First-principles data

Formula, Symmetry, Method, net magnetization [μ_B/atom]
PTaV, No. 62, PBEsol, 0.00
Al2IY2, No. 194, r2SCAN+rVV10, 0.00
CsBiRe2O9, P-1, r2SCAN, 0.00
BaCd2Ge2, No. 139, r2SCAN, 0.00
MgZrNi2Bi2, I-42d, r2SCAN+rVV10, 0.00
B2Nb2Si, No. 127, PBEsol, 0.00
Al3Li4Zn, No. 115, r2SCAN, 0.00
Cs3RbO2, R-3m, r2SCAN, 0.00
B4Co4La, No. 86, r2SCAN, 0.00
TiP2S7, Fdd2, r2SCAN, 0.00
AsPdTe, No. 198, r2SCAN, 0.00
H2LiNSr2, No. 62, r2SCAN+rVV10, 0.00
GeHfS, No. 129, PBEsol, 0.00
hexagonal Laves phase Ru2Sc, -, r2SCAN, 0.00
Cs2Mo3P3, No. 187, r2SCAN+rVV10, 0.00
HfTaB4, P6/mmm, r2SCAN+rVV10, 0.00
CaLa2GeI4, P-3m1, r2SCAN+rVV10, 0.00
La3Ag3Sb4, I-43d, r2SCAN, 0.00
Ac2FePdO6, C2/m, r2SCAN, 0.00
FH2Li3, No. 164, r2SCAN, 0.00
I4SiSr4, No. 12, r2SCAN+rVV10, 0.00
CaBe2Ge2-type Ir2Si2Y, -, r2SCAN, 0.00
C4MoTa3, No. 156, r2SCAN, 0.00
SrRh2Zn2, I4/mmm, r2SCAN, 0.00